Computed values

Compound & Space group & Case & Functional & Result \\
\hline
HfV3N4 & Cmmm & on the lattice of HfTi3N4 & LDA & mean density of states in a window of roughly ±0.2 eV centred on E$_F$ 0.809 states/eV per atom; spin polarisation of the electronic states near the Fermi level 20.48 %; largest on-site spin moment 0.463 μB \\
PtCu3Al4 & P4/mmm & +3% biaxial strain in the (001) plane, other dimensions held & PBEsol & mean density of states in a window of roughly ±0.2 eV centred on E$_F$ 0.263 states/eV per atom; average in-plane normal stress (+ tensile, − compressive) 7.035 GPa \\